DFT results

GGA-PBE run on barium silicofluoride (BaSiF₆) in P2/m finished: theoretical Eg^dir = 2.036 eV
GLLB-SC run on ordered Cd₀.₂₅Mg₀.₇₅S₀.₇₅Te₀.₂₅ in P3m1, (0001)-plane biaxial strain: +2% finished: electron band mass = 0.28 m0